DFT results

crystal, space group, system, functional, remark, result
amorphous InGaZnO4 with 6.9 OH per nm², -, "Si atom (in C2H6Si; bonded to 2 C, and to 2 O of the surface) of the adsorbed product of the step O-H* + O-SiMe2(NMe2)* → (O)2SiMe2* + HNMe2 (earlier: SiMe2(NMe2)2 binds at O-H and loses NMe2 as HNMe2), coverage 0.86 per nm²", r2SCAN ΔSCF on r2SCAN+rVV10 geometries, "not checked against measurements; one small patch, and a learned potential made the glass; the surface is metastable, as it has a lower form; the product may have lower forms", Si 2p3/2 core-electron binding energy shift (ΔCEBE) relative to Si attached to 2 N and 2 C in gaseous (Me2N)2SiMe2 -0.38 eV; initial-state part of the Si 2p3/2 shift (relative to Si bonded to 2 N and 2 C in gaseous SiMe2(NMe2)2) 0.35 eV; final-state (screening) part of the Si 2p3/2 shift (relative to Si bonded to 2 N and 2 C in gaseous SiMe2(NMe2)2) -0.73 eV
amorphous In-Ga-Zn oxide (In:Ga:Zn = 2:1:1), -, "O atom (bonded to 2 In and 2 Zn; 3.84 Å from the defect) at interstitial H (charge -1; as H on metal; nearest metals Zn at 1.7 Å, Zn at 1.8 Å, In at 2.1 Å, In at 3.1 Å and In at 3.3 Å)", r2SCAN, such values missed their lab check; a learned potential made the glass; usually not the lowest form at this charge, ¹⁷O QCC (C_Q) 1.63 MHz; EFG asymmetry parameter η 0.47
"gas-to-solid reaction forming one MoSi2(s) from Mo(CO)6(g) and 2 SiH2I2(g), with 6 CO(g) and 4 HI(g) as by-products", -, -, rev-vdW-DF2, "this method missed its lab check, putting depositions too far uphill", reaction energy (electronic) 5.94 eV; Gibbs free energy of reaction at 200 °C and 1 bar partial pressure of each gas 0.99 eV; Gibbs free energy of reaction at 300 °C and 1 bar partial pressure of each gas 0.07 eV; Gibbs free energy of reaction at 400 °C and 1 bar partial pressure of each gas -0.85 eV
MgAl2O4 spinel, Fd-3m, point defect Cr_Al, HSE06, less sure for a partly filled d or f shell; the host's gap may be too narrow; this method missed its lab check, transition level ε(+1/0) measured from the VBM 1.48 eV; transition level ε(+1/0) measured down from the CBM 5.70 eV; transition level ε(0/-1) measured from the VBM 6.04 eV; transition level ε(0/-1) measured down from the CBM 1.14 eV